{"formula": "heavily nitrogen-doped 3C-SiC (F-43m, doping concentration 3.0×10²¹ cm⁻³, 6.25% C-site substitution)", "case": "neutral dopants on a regular lattice, r2SCAN cell of the dopant-free crystal, SOC off", "xc": "TASK on r²SCAN geometries", "remark": "not checked against measurements; the Fermi level is uncertain", "Fermi level relative to the conduction band minimum [eV]": 1.021}
{"formula": "reaction Ru(EtCp)2* → Ru(EtCp)* + (EtCp)* on Ru(0001) precovered with 3.8 NH per nm²", "case": "supercell area of 1.59 nm²", "xc": "RPBE//rev-vdW-DF2", "remark": "a lower path, on which other bonds change too, may exist; the path may rise further; only an estimate, as no saddle converged", "E_TS − E(gas-phase reactant) [eV]": 3.38}
{"formula": "CHNH2* → NH2* + CH* on Co(0001)", "xc": "RPBE//rev-vdW-DF2", "remark": "not checked against measurements", "ΔE_rxn (species adsorbed separately) [eV]": -0.48}
{"formula": "benzene adsorbed on bare Ge(100), with buckled dimers (p(2×2))", "case": "coverage 0.78 × 10¹⁴ cm⁻², molecular state", "xc": "r²SCAN+rVV10", "E_def,surf [eV]": 0.59, "E(adsorbate in adsorbed geometry) − E(relaxed free adsorbate) [eV]": 1.99, "interaction energy (E_int) of the distorted fragments, adsorbate and surface [eV]": -3.31, "dispersion component of the adsorption energy from the nonlocal correlation functional [eV]": -0.38}
{"formula": "isolated neutral He–Hf diatomic system", "case": "lowest unrestricted SCF solution located", "xc": "scalar-relativistic MP2", "remark": "unlike r2SCAN's", "excess of α over β electrons at an interatomic distance of 0.15 Å": 4, "excess of α over β electrons at an interatomic distance of 0.2 Å": 4}
{"formula": "zincite (zinc(II) oxide)", "case": "fluorine-for-oxygen substitution paired with a copper-for-zinc substitution, charge +1, spin 1/2, about Cs symmetry, nucleus: Zn with 4 O at 1.96 to 1.97 Å, 3.32 Å from the atom with the most spin, mean of 2 alike", "xc": "r²SCAN on HSE06 geometries", "C_Q(⁶⁷Zn) [MHz]": 3.34, "integrated spin magnetization in the atom's Voronoi volume [electrons]": 0.001}
{"formula": "the Σ11 (77-1)/(-5-57)[1-10] asymmetric tilt grain boundary in rock-salt TiN", "xc": "r²SCAN", "remark": "not checked against measurements", "separation energy per unit area with respect to the crystal's relaxed free surfaces [J/m²]": 3.84, "single-crystal cleavage work parallel to the boundary planes [J/m²]": 6.29}
{"formula": "NiSi", "sg": "Pnma", "case": "dissolved Ag, rich limits set by the pure elements or spontaneous vacancies, ignoring other compounds", "xc": "RPBE on r²SCAN geometries", "remark": "the same calculation in r2SCAN missed its lab check; this route is in doubt", "activation energy for Ni-vacancy-mediated diffusion at equilibrium under Ni-rich conditions, referenced to the most stable site [eV]": 5.76, "equilibrium E_a for Si-vacancy-assisted diffusion from the ground-state site, Ni-rich [eV]": 1.90, "equilibrium E_a for Ni-vacancy-assisted diffusion from the ground-state site, Si-rich [eV]": 3.15, "activation energy for Si-vacancy-mediated diffusion at equilibrium under Si-rich conditions, referenced to the most stable site [eV]": 2.99}
{"formula": "α-quartz silicon dioxide", "case": "iron interstitial, charge +2, spin 2, about C1 symmetry, nucleus: O with 2 Si at 1.67 Å and 1 Fe at 2.01 Å, 2.01 Å from the atom with the most spin, mean of 2 alike", "xc": "PBEsol on HSE06 geometries", "isotropic ¹⁷O HFCC [MHz]": -6.57, "b(¹⁷O) in A∥ = a + 2b [MHz]": -1.78, "¹⁷O quadrupole coupling constant [MHz]": -4.16, "integrated spin magnetization in the atom's Voronoi volume [electrons]": 0.077}
{"formula": "niobium(IV) carbide", "sg": "Fm-3m", "case": "cobalt interstitial migration", "xc": "RPBE on r²SCAN geometries", "remark": "not checked against measurements; the ideal crystal is unstable in this method; sensitive to the numerical settings", "activation energy for migration in three dimensions [eV]": 2.37, "E_sol of Co at the highest saddle point (μ_Co = E_bulk) [eV]": 6.09}
{"formula": "a shorted capacitor of wurtzite Al0.67Sc0.33N (0001) between Al(111) electrodes", "case": "8 cation planes thick, ordered alloy with zigzag chains of the rarer cation, fcc Al strained to fit the film, abrupt single-domain model, with 1/3 N added for each outermost cation at its top interface, polarized toward the top interface", "xc": "PBEsol on r²SCAN+rVV10 geometries", "remark": "not checked against measurements; an electrode reconstructed; an electrode reconstructed in the reference capacitor; includes any change in the interface's reconstruction", "energy of the N-enriched interface relative to the stoichiometric one (N2 reservoir at 0 K, no corrections) [eV per N added]": -2.29}
{"formula": "amorphous indium gallium zinc oxide with an atomic ratio of In:Ga:Zn = 3:1:2", "case": "O atom (bonded to 3 In and 1 Zn; 3.83 Å from the defect) at interstitial H (charge -1; as H on metal; nearest metals Ga at 1.7 Å, In at 1.9 Å, Zn at 2.2 Å, Ga at 3.0 Å and In at 3.4 Å)", "xc": "r²SCAN", "remark": "such values missed their lab check; a learned potential made the glass; the structure isn't a minimum in HSE06; usually not the lowest form at this charge", "¹⁷O quadrupolar coupling constant C_Q [MHz]": 2.01, "quadrupole asymmetry parameter η": 0.86}
{"formula": "amorphous indium gallium zinc oxide with an atomic ratio of In:Ga:Zn = 1:3:6", "case": "Ga atom (neighbours O at 1.84, 1.86 and 1.90 Å; nearest metal Zn at 2.68 Å; 3.86 Å from the defect) with the most spin in its sphere at an O vacancy holding one H (charge 0; as H on metal; the missing O was bonded to 1 Ga and 3 Zn; nearest metals Ga at 1.8 Å, Zn at 2.0 Å, Zn at 2.0 Å, Zn at 2.6 Å and In at 3.3 Å)", "xc": "HSE06 on r²SCAN geometries", "remark": "not checked against measurements; a learned potential made the glass; this method's Ga and In couplings were 30 to 70% too small in two measured radicals; the isotropic part lacks core polarization; this form is never the stable one in HSE06", "Ga-69 isotropic HFCC [MHz]": 2244, "⁶⁹Ga principal hyperfine coupling (smallest in magnitude) [MHz]": 2167, "intermediate-magnitude ⁶⁹Ga A-tensor principal component [MHz]": 2168, "largest-magnitude ⁶⁹Ga A-tensor principal component [MHz]": 2396}
{"formula": "amorphous Al2O3 substrate (OH density 7.2/nm²) after the Ru(EtCp)2 precursor chemisorbs on O-H* and loses one ligand as EtCpH to leave O-Ru(EtCp)*", "case": "reaction Ru(EtCp)* + H2 → RuH(EtCp)* + H* (with that H on an atom that held the fragment), surface cell area 1.11 nm²", "xc": "r²SCAN+rVV10", "remark": "not checked against measurements; one patch of a glass that a learned potential made; the slab has a lower form", "transition-state energy referenced to the reactants at infinite separation [eV]": 0.61, "ΔE_r for forming the adsorbed products from the non-interacting reactants [eV]": 0.09}
{"formula": "otherwise H-covered Si(001)-2×1 with unrebonded SB steps", "case": "reaction SiHCl(g) → SiHCl* (addition to dangling bonds; the Si atom bridges the two sites) at two neighbouring atoms of a step's edge (bare Si and bare Si), 4.73 nm² cell", "xc": "r²SCAN+rVV10", "length of the shorter of the two new Si–Si bonds in the product [Å]": 2.40, "d(Si–Si) in the product, longer of two new bonds [Å]": 2.40}
{"formula": "surface reaction Ta(C2H5)(CH3)3Cl_ads + H_ads → Ta(CH3)3Cl_ads + C2H6_ads on Al-terminated Al3Ta(110)", "xc": "rev-vdW-DF2", "remark": "this method puts whole depositions too far uphill", "ΔE_rxn (species adsorbed separately) [eV]": -1.45}
{"formula": "cubic aluminum arsenide", "case": "carbon-for-aluminum substitution, defects of charge -1 at 1×10²⁰ cm⁻³, 300 K, single-mode relaxation time approximation, no scattering by free electrons or holes", "xc": "PBEsol (partly with r²SCAN force constants) + T-matrix and Boltzmann transport", "remark": "the same calculation in r2SCAN missed its lab check on dopants that give free carriers; the defect's scattering is probably a little low; from a small supercell, whose images affect the defect strongly", "frequency below which phonons contribute 50% of κ_L [THz]": 1.7, "MFP below which phonons contribute 50% of the lattice thermal conductivity [nm]": 190}
{"formula": "bilayer-stepped 4H-SiC(000-1):H surface", "case": "reaction Cl(g) + H* → HCl(g) (abstraction by a radical) at a surface Si atom at a step's edge, 2.62 nm² supercell", "xc": "rev-vdW-DF2//r²SCAN+rVV10", "remark": "not checked against measurements; a carrier lies partly on the slab's underside; the surface has already gained unpaired spins", "adsorption energy before reaction, E(adsorbed) − E(separated) [eV]": -1.29}
{"formula": "Se_i (intralayer) in free-standing monolayer 2H-WSe2", "xc": "rev-vdW-DF2", "remark": "the same atoms are lower as another defect; such values missed their lab check", "(0/−) CTL above the VBM [eV]": 1.56, "(0/−) CTL below the CBM [eV]": 0.04, "(0/-1) charge transition level relative to the vacuum level [eV]": -3.76}
{"formula": "V_O defect in amorphous Ga-Zn oxide, Ga/Zn = 2/1", "case": "E_F at CBM, ½O2 as reference state, 168-atom structure no. 8", "xc": "HSE06 (relaxed in HSE06)", "remark": "a learned potential made the glass; not checked against measurements; the highest saddle's energy is only estimated; corrected for the glass's own relaxation", "E_f + E_m (lowest formation energy, long-range migration barrier), q = +2 [eV]": 5.11}
{"formula": "amorphous HfO2 with 6.7 OH per nm²", "case": "reaction O-H* + Hf(MeCp)2Me(OMe) → O-Hf(MeCp)2Me* + MeOH (Hf(MeCp)2Me(OMe) = methoxo(methyl)bis(methylcyclopentadienyl)hafnium) at a full inhibitor layer of trimethoxy(propyl)silane (bound by Si(nPr)(OMe)3 + H* → SiC5H13O2* + CH4O; 2.5 per nm²), less one molecule per cell,, 1.19 nm² cell, gas at 10 Pa", "xc": "transition-state theory on ωB97M-V//r²SCAN+rVV10", "remark": "not checked against measurements; from a constrained structure, not a true saddle; one patch of a glass that a learned potential made; the products lie above the transition state; with estimated vibrations", "Arrhenius activation energy of the reaction from the adsorbed state at 250 °C [eV]": 1.59, "log10 k_fwd (k_fwd in s⁻¹, adsorbed reactant) at 250 °C": -4.5, "log10 γ (γ = reaction probability per collision) at 250 °C": -12.5}
{"formula": "antipolar orthorhombic (Pbca) ZrO2 doped with 9.38 cat.% Zn, charge-compensated by oxygen vacancies on 4.69% of the O sites", "case": "stress-free, Zr29Zn3O61 SQS supercell, one configuration", "xc": "LDA", "remark": "not checked against measurements", "relative energy (polar Pca2_1 phase = 0) [meV per formula unit]": -18.1}
{"formula": "CH3CH2OH* → CH2CH2OH* + H* on Mo(110) already carrying 5.3 × 10¹⁴ Br adatoms/cm²", "case": "supercell area of 1.12 nm²", "xc": "harmonic transition-state theory on optB88-vdW//rev-vdW-DF2", "remark": "the same calculation in rev-vdW-DF2 missed its lab check on clean surfaces' barriers; the layer rearranges into a higher form than its reference, and a lower one may exist", "log₁₀ of the forward rate constant k_f (s⁻¹) at 200 °C": 1.5, "log₁₀ of the forward rate constant k_f (s⁻¹) at 300 °C": 3.2, "log₁₀ of the forward rate constant k_f (s⁻¹) at 400 °C": 4.4, "log10 of the reverse rate constant in s⁻¹ at 300 °C, per site at unit coverages": 4.4}
{"formula": "bimolecular oxidative-addition reaction between Ni(PF3)3(g) and NH3(g) producing NiH(NH2)(PF3)3(g)", "xc": "ωB97X-D3(BJ)", "atomic charge of Ni in the first reactant from Hirshfeld population analysis [e]": -0.19, "length of the nitrogen–hydrogen bond that reacts in the second reactant [Å]": 1.01, "Mayer bond order of the reacting N-H bond in the second reactant": 1.00, "Hirshfeld atomic charge q(N) in the second reactant [e]": -0.33}
{"formula": "AlCl3···HCOOH precursor complex on the gas-phase protolysis pathway to Al(HCOO)Cl2 + HCl", "case": "spin-zero state", "xc": "ωB97M-V//ωB97X-D3(BJ)", "remark": "not checked against measurements", "ΔH_298 with respect to the isolated reactants [kJ mol⁻¹]": -134.8}
{"formula": "4H-silicon carbide", "case": "tin-for-carbon substitution, 2b site, CN = 4 (Si), d_avg = 1.88 Å", "xc": "DD-RSH-CAM", "photoluminescence linewidth at 300 K for recombination of a conduction-band electron with the defect in charge state +1 [eV]": 0.44}
{"formula": "the aqueous reaction HF + [SiH2(OH)(BH3)]⁻ → SiH2F(OH) + [BH4]⁻", "case": "undissociated molecules at 1 mol/L in pure water, no explicit solvent", "xc": "ωB97M-V/C-PCM//B3LYP-D4", "remark": "ωB97M-V favors borates' fluorination far too much, to judge by measurements; continuum solvation is poor at so high a charge", "ΔG of reaction (25 °C) [kJ mol⁻¹]": -132.2}
{"formula": "dual cation-doped m-Hf0.5Zr0.5O2 (P21/c) with Al on 6.25% and Si on 3.12% of cation sites and charge-compensating vacancies on 1.56% of O sites", "case": "stress-free, Zr15Hf14Al2SiO63 SQS supercell, one configuration", "xc": "r²SCAN+rVV10", "average effective coordination number of Al": 5.2, "average bond distance of Al to its bonded neighbors [Å]": 1.930, "average effective coordination number of Hf": 6.4, "average bond distance of Hf to its bonded neighbors [Å]": 2.115, "average effective coordination number of Zr": 6.3, "average bond distance of Zr to its bonded neighbors [Å]": 2.121}
{"formula": "antipolar orthorhombic (Pbca) HfO2 with Ba on 3.12% of the cation sites and compensating vacancies on 1.56% of the O sites", "case": "clamped to the polar phase's (001) plane at -1% biaxial strain, in its own lowest orientation, one quasi-random Hf31BaO63 cell", "xc": "r²SCAN+rVV10", "average effective coordination number of Ba": 7.1, "average bond distance of Ba to its bonded neighbors [Å]": 2.600, "average effective coordination number of Hf": 6.7, "average bond distance of Hf to its bonded neighbors [Å]": 2.124, "average effective coordination number of O": 3.3, "average bond distance of O to its bonded neighbors [Å]": 2.123}
{"formula": "model native oxide of Cu: Cu2O(100), bridging OH coverage 5.6 per nm²", "case": "reaction Hf(OtBu)4 → Hf(OtBu)3* + OtBu* (with further changes of bonds; Hf(OtBu)4 = tetrakis(tert-butoxo)hafnium), surface cell area 1.43 nm²", "xc": "optB88-vdW//r²SCAN+rVV10", "remark": "r2SCAN+rVV10 missed its lab check on barriers; crowded by its periodic images", "transition-state energy referenced to the reactants at infinite separation [eV]": -0.73}
{"formula": "clean tungsten (110) surface", "case": "reaction [C5H7O2]* + HfCp(OMe)3 → OMe* + [C5H7O2]Hf(C5H5)(OMe)2* (HfCp(OMe)3 = (cyclopentadienyl)trimethoxohafnium) at a full inhibitor layer of acetylacetone (enol) (bound by Hacac → C5H7O2* + ½ H2; 2.7 per nm²), 10 Pa gas pressure, 1.48 nm² cell", "xc": "transition-state theory on rev-vdW-DF2//r²SCAN+rVV10", "remark": "not checked against measurements; the product can fall back, so it assumes a further step that takes 1 s; with estimated vibrations", "base-10 logarithm of the per-site net rate in s⁻¹ at 150 °C, assuming no competing reactions": -30.0, "base-10 logarithm of the per-site net rate in s⁻¹ at 250 °C, assuming no competing reactions": -27.9, "base-10 logarithm of the per-site net rate in s⁻¹ at 350 °C, assuming no competing reactions": -26.5}
{"formula": "silicon-substituted P21/c HfO2 (12.5% of cation sites) with the dopants filling adjacent cation planes in turn, the planes stacked along the polar phase's b axis", "case": "Hf28Si4O64 supercell, zero stress", "xc": "r²SCAN", "remark": "the monoclinic phase is strongly distorted", "mean static relative permittivity at constant strain": 17.9, "lowest principal static dielectric constant at constant strain": 15.0, "ε_2^S (static, ε_1^S ≤ ε_2^S ≤ ε_3^S, principal values)": 18.0, "ε_max^S (static, largest principal value)": 20.8}